Computed values

formula	case	theory	remark	quadrupole coupling C_Q of ¹¹⁵In [MHz]
amorphous InGaZnO4 of low density (5.53 g/cm³)	In atom (bonded to 4 O; to 5 O without the defect; 2.60 Å from the defect) at an O vacancy (charge 0; the missing O was bonded to 3 In and 1 Ga; nearest metals In at 1.7 Å, Ga at 1.8 Å, In at 2.4 Å, In at 2.6 Å and Zn at 3.3 Å)	HSE06 on r2SCAN geometries	such values missed their lab check, which had only other elements; a learned potential made the glass; the sign means little, as η is near 1	-195